Q: What does a dielectric-dependent hybrid + spin-orbit coupling give for Y0.5Bi0.5Sc0.75Lu0.25O3/KTa0.25Nb0.75O3 on a (001) Ba0.5Pb0.5Zr0.5Ge0.5O3 substrate?
A: The hole barrier from the first layer into the second is 0.644 eV, the computed first layer's gap is 4.19 eV and the computed second layer's gap is 2.96 eV.

Task: estimate the a dielectric-dependent hybrid + spin-orbit coupling result for PbZr0.5Sn0.5O3/LaSc0.5In0.5O3 on a (001) KTaO3 substrate.
Answer: hole barrier from the first layer into the second 0.511 eV, computed first layer's gap 3.10 eV and computed second layer's gap 6.54 eV